| Crystal | Symmetry | Case | Theory | Remark | Result |
|---|---|---|---|---|---|
| Ca2Zn3InGa4 | C222 | - | r²SCAN+SOC | - | density of states within about 0.4 eV of the Fermi energy 0.285 states/eV per atom |
| IrPdNi2Si2 | P4mm | - | r²SCAN | - | density of states within about 0.4 eV of the Fermi energy 0.360 states/eV per atom; G_VRH 78.53 GPa; E_Hill 211.9 GPa; single-crystal elastic constant C11 282.1 GPa; single-crystal elastic constant C12 216.1 GPa; single-crystal elastic constant C13 182.3 GPa |
| Hf3Ir5 | Pbam | - | r²SCAN | - | density of states within about 0.4 eV of the Fermi energy 0.384 states/eV per atom |
| 6H-BaFeO3 | - | - | HSE | doubtful: the cells may differ in a second way, such as a distortion that only some of them made, so their differences needn't come from the stated change | density of states within about 0.4 eV of the Fermi energy 0.147 states/eV per atom; spin polarization ratio near the Fermi energy 99.95 %; maximum local spin moment 4.001 μB |
| NbW3Se7Te | P3m1 | Sb-for-W substitution (SbW) (site 1 of 3), 1 of 9 replaced | GFN1-xTB (tight binding) | - | density of states within about 0.4 eV of the Fermi energy 0.435 states/eV per atom |
| antiperovskite Sc3InN | Pm-3m | - | GGA-PBEsol | - | density of states within about 0.4 eV of the Fermi energy 0.455 states/eV per atom |
| Hf2Pd3In | P-3m1 | - | WC | - | density of states within about 0.4 eV of the Fermi energy 0.633 states/eV per atom |
| Hf2Ta2C3N | Pmmm | neutral N antisite on the C site (NC) (next to 2 Hf and 4 Ta), 32-atom host supercell | r²SCAN+SOC | - | density of states within about 0.4 eV of the Fermi energy 0.241 states/eV per atom |
| Sc14Hf14Ir19Pd2 | P1 | far pair | GGA-PBEsol | - | density of states within about 0.4 eV of the Fermi energy 0.456 states/eV per atom |
| Ta2MoAlN2 | P4/nmm | neutral C interstitial (C_{i}), 48-atom host supercell | HSE | - | density of states within about 0.4 eV of the Fermi energy 0.265 states/eV per atom |
| ordered Sr0.5Ca0.5F | R-3m | O-for-F substitution (OF), with 6.25% oxygen | GGA-PBEsol | doubtful: the average over energy may be far from the value at the Fermi level itself, and can even change the other way | density of states within about 0.4 eV of the Fermi energy 0.298 states/eV per atom |
| Sc4Pt2PdAg | R-3m | neutral vacancy on the Sc sublattice (VSc) (8-fold site), 32-atom host supercell | HSE | - | density of states within about 0.4 eV of the Fermi energy 0.482 states/eV per atom |